With a mean-field microkinetic model on rev-vdW-DF2 (worse than guessing on published processes), we obtain for Ni$_2$Si thermal ALD (Ni(CH$_2$CHCH$_2$)$_2$ → SiH$_3$CH$_3$) on Ni-terminated delta-Ni$_2$Si(100) (b < a < c) (doses: 10 Pa for 2 s then 100 Pa for 10 s, with 5 s purges) (remark: this model missed its lab check; growth from the precursor alone may be false; the precursor already loosens a ligand as it lands; the model has no sink for the precursor's carbon, so any that stays limits growth; saturation is unsure, as dense layers rebuild the surface; self-limited growth, off the film's composition, with solid C favoured) a net GPC (Ni, 100 °C) of 2.5 atoms/nm² and a net GPC (Si, 100 °C) of 5.0 atoms/nm².
Calculations on the NiSi film grown by thermal ALD from sequential Ni(CO)$_4$ and Si$_3$H$_8$ exposures, in that order, on Ni/Si-terminated NiSi(111) (doses: 10 Pa for 2 s then 100 Pa for 10 s, with 5 s purges) with a mean-field microkinetic model on r2SCAN+rVV10//rev-vdW-DF2 (worse than guessing on published processes) (remark: this model missed its lab check; growth from the precursor alone may be false; the model has no sink for the precursor's carbon, so any that stays limits growth; no growth of NiSi, with solid SiC favoured; that may be false, as this functional puts deposition too far uphill) yield a net GPC (Ni, 200 °C) of 0.14 atoms/nm² and a net GPC (Si, 200 °C) of 0.28 atoms/nm².
Calculations on thermal ALD of NiSi2 on Si-terminated NiSi2(111) from NiCp(NO), then SiH3Cl (doses: 10 Pa for 2 s then 100 Pa for 10 s, with 5 s purges) with a mean-field microkinetic model on optB88-vdW//rev-vdW-DF2 (worse than guessing on published processes) (remark: this model missed its lab check; growth from the precursor alone may be false; the model has no sink for the precursor's carbon, so any that stays limits growth; some by-products' volatility is assumed; saturation is unsure, as dense layers rebuild the surface; no growth of NiSi2, with solid SiO2 favoured; that may be false, as this functional puts deposition too far uphill) yield a net GPC (Ni, 300 °C) of 0.00 atoms/nm², a net GPC (Si, 300 °C) of 0.00 atoms/nm², a net GPC (Ni, 400 °C) of 0.00 atoms/nm² and a net GPC (Si, 400 °C) of 0.00 atoms/nm².